Rb<sub>3</sub>TlO<sub>3</sub> [C2/m] was studied in r2SCAN meta-GGA, where its valence-band separation E<sub>v1</sub> − E<sub>v2</sub> equals 0.00 eV.

Within r2SCAN meta-GGA, tetragonal tungsten bronze Ba<sub>3</sub>TiTa<sub>4</sub>O<sub>15</sub> [P4/mbm] is found to have a valence-band separation E<sub>v1</sub> − E<sub>v2</sub> of 0.00 eV.

C<sub>10</sub>H<sub>17</sub>NO<sub>3</sub>S [P-1] was studied in r2SCAN+rVV10, where its valence-band separation E<sub>v1</sub> − E<sub>v2</sub> equals 0.15 eV.

Within r2SCAN meta-GGA, Ga2MoO4(SeO3)2 [Pnma] is found to have a valence-band separation E<sub>v1</sub> − E<sub>v2</sub> of 0.00 eV.

KLiRhF<sub>5</sub> [C2/c] was studied in r2SCAN meta-GGA, where its valence-band separation E<sub>v1</sub> − E<sub>v2</sub> equals 0.06 eV.

Na<sub>2</sub>Sr<sub>2</sub>MoO<sub>6</sub> [C2/m] was studied in r2SCAN meta-GGA, where its valence-band separation E<sub>v1</sub> − E<sub>v2</sub> equals 0.15 eV.

Within r2SCAN meta-GGA, SrNb<sub>2</sub>V<sub>2</sub>O<sub>11</sub> [Cm] is found to have a valence-band separation E<sub>v1</sub> − E<sub>v2</sub> of 0.07 eV.

CsKZnCl<sub>4</sub> [P2<sub>1</sub>/m] was studied in r2SCAN+rVV10, where its valence-band separation E<sub>v1</sub> − E<sub>v2</sub> equals 0.00 eV.

Ag<sub>3</sub>SbBr<sub>2</sub>F<sub>6</sub> [C2/m] was studied in r2SCAN meta-GGA, where its valence-band separation E<sub>v1</sub> − E<sub>v2</sub> equals 0.15 eV.

KTlSiSe<sub>3</sub> [C2/m] was studied in r2SCAN+rVV10, where its valence-band separation E<sub>v1</sub> − E<sub>v2</sub> equals 0.12 eV.

Nd<sub>2</sub>(C<sub>3</sub>H<sub>2</sub>O<sub>6</sub>)<sub>3</sub>·6H<sub>2</sub>O [R32] was studied in r2SCAN+rVV10, where its valence-band separation E<sub>v1</sub> − E<sub>v2</sub> equals 0.00 eV.

Sc<sub>3</sub>Ga<sub>5</sub>O<sub>12</sub> [Ia-3d] was studied in r2SCAN meta-GGA, where its valence-band separation E<sub>v1</sub> − E<sub>v2</sub> equals 0.00 eV.